DFT results

| Crystal | Symmetry | Case | Theory | Remark | Result |
|---|---|---|---|---|---|
| CuHg2BS4 | I-4 | - | GGA-PBEsol | - | C33 99.44 GPa; C44 39.21 GPa; Poisson's ratio (Voigt–Reuss–Hill average) 0.343; speed of sound (longitudinal, polycrystalline) 4.301 km/s; isotropic aggregate V_S 2.104 km/s; θ_D from elastic constants 264.6 K |
| Ta3VN2 | P3m1 | - | optPBE-vdW | - | computed bandgap 0.0 eV |
| ordered CdSe0.25Te0.75 | P3m1 | - | HSE | - | volume 34 Å³/atom |
| Pb4CdSTe4 | R-3m | - | GGA-PBEsol | without LO-TO splitting | top zone-centre optical mode 186 cm⁻¹ |
| W3MoSe8 | P-6m2 | +2.4% biaxial strain in the (0001) plane | optB88-vdW | - | computed bandgap 0.6 eV |
| Mg2Zn2SeTe3 | P-4m2 | +2.25% [100]/[001] shear strain | r2SCAN+SOC | - | E_strained − E_unstrained 1.044 meV atom⁻¹; shear component of the stress tensor 0.505 GPa |
| Sc3Zn2Ga | P-3m1 | - | r²SCAN | - | computed bandgap 0.0 eV |
| Li3H3I2ClBr3 | Cm | (001) in-plane biaxial strain of +0.5% | r²SCAN | - | E_strained − E_unstrained 0.112 meV atom⁻¹; ⟨σ_∥⟩ (tension positive) 0.139 GPa |